First-principles data

Within vdW-DF2, C15 TiCo2 in Fd-3m, No. 227 is found to have a density of states N(E) averaged over approximately E_F ± 0.4 eV of 1.393 states/eV per atom.

Within DFT-LDA, the (001) surface plane of Cd3O2Cl2 in P21/c, No. 14 (11.9 Å film) is found to have a CBM depth below vacuum of 5.10 eV.

Cd substituting for In in MnRh2In in P4/mmm, No. 123 (under -1% of biaxial strain in the (001) plane, 1 in 8) was studied in BEEF-vdW, where its density of states N(E) averaged over approximately E_F ± 0.4 eV equals 0.651 states/eV per atom, its degree of spin polarisation around E_F equals 62.32 %, its net spin magnetic moment per cell equals 33.9 Bohr magnetons and its maximum spin magnetic moment on a single atom equals 3.552 Bohr magnetons.

Within DFT (PBEsol), Zr4Ir4FeCoNi2Al4 in I-42m, No. 121 is found to have a magnetic moment per atom of 0.10 μ_B/atom.

Within r²SCAN+SOC, the (10-10) surface of Os2B3 in P63/mmc (7.6 Å film) is found to have a density of states N(E) averaged over approximately E_F ± 0.2 eV of 0.316 states/eV per atom.

Within r²SCAN+SOC, a neutral La-on-Ga antisite (9-fold site) in LaPt6Ga4 in P-6m2 (33-atom cell, from the pure elements) (remark: doubtful: it includes the strain energy of another functional's geometry) is found to have a formation energy of 1.35 eV.

A sheet of AsSeCl in P21/m, No. 11 (1 layer) was studied in rev-vdW-DF2, where its cleavage energy equals 0.25 J m-2.

Within SOGGA, a neutral Sb-on-Ru antisite in half-Heusler HfRuSb (24-atom cell, from the pure elements) is found to have a formation energy of 0.76 eV.

Neutral interstitial Cu in Zr2Cu2Si2AsP in P4mm, No. 99 (32-atom cell, from the pure elements) was studied in HSE06 hybrid DFT (remark: doubtful: it includes the strain energy of another functional's geometry), where its formation energy equals 1.37 eV.

Within DFT-LDA, a (101) film of ScTa2Ga4 (about 13 Å thick (on the ordered crystal's own axes)) is found to have a density of states N(E) averaged over approximately E_F ± 0.2 eV of 0.605 states/eV per atom.

A neutral S vacancy (site 2 of 3) in MoVS3Se in Pmm2, No. 25 (24-atom cell) was studied in HSE06+D3(BJ), where its density of states N(E) averaged over approximately E_F ± 0.4 eV equals 0.261 states/eV per atom.

A (001) film of InSe (about 9 Å thick, with Ga for the outermost In) was studied in r2SCAN meta-GGA, where its work function φ equals 4.43 eV.